Simulation summary

compound & symmetry & case & theory & remark & result \\
\hline
trigonal Rh₂Pt₇ & P3̄1m, trigonal & neutral vacancy on the Pt sublattice (next to 10 Pt and 2 Rh), 27-atom simulation cell & r2SCAN+D3(BJ)-ATM & - & density of electronic states g(E) within roughly 0.4 eV on either side of the Fermi level 1.420 states/eV per atom \\
Ni2B & Pnma & neutral O interstitial, 24-atom cell & DFT-r2SCAN & - & density of electronic states g(E) within roughly 0.4 eV on either side of the Fermi level 0.466 states/eV per atom \\
A15 V3Pd & Pm-3n & Na substituting for V, 1 in 24 & DFT-PBEsol & - & density of electronic states g(E) within roughly 0.4 eV on either side of the Fermi level 1.216 states/eV per atom \\
Hf4RhZn & P4/mmm & Ti substituting for Hf (13-fold site), 1 in 16 & r2SCAN+D3(BJ) & - & density of electronic states g(E) within roughly 0.4 eV on either side of the Fermi level 0.602 states/eV per atom \\
cubic KLaTa₂O₆ & Fm3̄m, cubic & F-on-O substitution, dopant: F, 8.33% & DFT-PBEsol & - & density of electronic states g(E) within roughly 0.4 eV on either side of the Fermi level 0.266 states/eV per atom \\
L12 TiPt3 & Pm-3m & Zr substituting for Ti, 1 in 8 & DFT-PBEsol & - & density of electronic states g(E) within roughly 0.4 eV on either side of the Fermi level 0.663 states/eV per atom \\
hexagonal CaRh₃Sn₂ & P6mm, hexagonal & - & AM05 & - & density of electronic states g(E) within roughly 0.4 eV on either side of the Fermi level 0.531 states/eV per atom \\
tetragonal CuNiAl₄Ru₄ & P4/m, tetragonal & - & DFT-r2SCAN & - & density of electronic states g(E) within roughly 0.4 eV on either side of the Fermi level 0.682 states/eV per atom; formation energy referenced to the P4/m phases of CuAl₂Ru₂ and NiAl₂Ru₂ 1.921 meV per atom \\
tetragonal Sr₂Pt₄Zn₃Ga & P4̄m2, tetragonal & neutral Ga-on-Zn antisite (4-fold site), 30-atom simulation cell & DFT-PBEsol & - & density of electronic states g(E) within roughly 0.4 eV on either side of the Fermi level 0.346 states/eV per atom \\
La3Rh2 & R-3 & - & DFT-PBEsol & - & density of electronic states g(E) within roughly 0.4 eV on either side of the Fermi level 0.812 states/eV per atom \\
hexagonal Mg₃Y₃PdCuGa & P6̄, hexagonal & Cd-on-Cu substitution, dopant: Cd, 25% & r2SCAN+SOC & - & density of electronic states g(E) within roughly 0.4 eV on either side of the Fermi level 0.654 states/eV per atom \\
tetragonal Ag₅Cu₂ & I4/mmm, tetragonal & Au-on-Ag substitution (site 3 of 3), 1 in every 25 substituted & DFT-PBEsol & - & density of electronic states g(E) within roughly 0.4 eV on either side of the Fermi level 0.277 states/eV per atom \\
hexagonal MoFeGa & P6̄2m, hexagonal & vanadium-on-Mo substitution, 1 in every 9 substituted & DFT (LDA) & doubtful: the average over energy may be far from the value at the Fermi level itself, and can even change the other way & density of electronic states g(E) within roughly 0.4 eV on either side of the Fermi level 0.568 states/eV per atom \\
orthorhombic La₂Rh₃Co₂B₄ & Fmmm, orthorhombic & neutral vacancy on the La sublattice, 33-atom simulation cell & DFT-PBEsol & - & density of electronic states g(E) within roughly 0.4 eV on either side of the Fermi level 0.316 states/eV per atom \\
Hf₂TlC MAX phase & - & - & rMS-RPBEl & doubtful & density of electronic states g(E) within roughly 0.4 eV on either side of the Fermi level 0.255 states/eV per atom \\
cubic TiNb₃ & Fm3̄m, cubic & - & DFT-HSE06 & - & density of electronic states g(E) within roughly 0.4 eV on either side of the Fermi level 1.373 states/eV per atom \\
rhombohedral ScPt₃Ga₃ & R3̄, rhombohedral & - & DFT-PBEsol & - & density of electronic states g(E) within roughly 0.4 eV on either side of the Fermi level 0.285 states/eV per atom \\
tetragonal La₅Ag₄Al & P4/mmm, tetragonal & Si-on-Al substitution, 1 in every 4 substituted & DFT-r2SCAN & - & density of electronic states g(E) within roughly 0.4 eV on either side of the Fermi level 0.900 states/eV per atom \\
Y6In2CO & Fm-3m & B substituting for O, 1 in 4 & r2SCAN+D3(BJ)-ATM & - & density of electronic states g(E) within roughly 0.4 eV on either side of the Fermi level 0.352 states/eV per atom \\
rhombohedral MgSn₂ & R32, rhombohedral & Zn-on-Mg substitution, 1 in every 8 substituted & rev-vdW-DF2 & doubtful & density of electronic states g(E) within roughly 0.4 eV on either side of the Fermi level 0.436 states/eV per atom \\
Sr2CaNi7B2 & C2/m & Cu substituting for Ni (6-fold site), 1 in 21 & DFT-r2SCAN & - & density of electronic states g(E) within roughly 0.4 eV on either side of the Fermi level 0.347 states/eV per atom \\
monoclinic HfTi₅C₃ & C2/m, monoclinic & neutral vacancy on the Hf sublattice, 36-atom simulation cell & DFT-PBEsol & - & density of electronic states g(E) within roughly 0.4 eV on either side of the Fermi level 0.754 states/eV per atom \\
MoP & P3m1 & Br substituting for P, 1 in 18 & DFT-PBEsol & - & density of electronic states g(E) within roughly 0.4 eV on either side of the Fermi level 0.403 states/eV per atom \\
Co4InS8 & F-43m & - & DFT-HSE06 & - & density of electronic states g(E) within roughly 0.4 eV on either side of the Fermi level 0.374 states/eV per atom \\